Simulation summary

According to DFT (LDA), AlGaTe3 [#9] has an atomic volume of 30 Å^3/atom.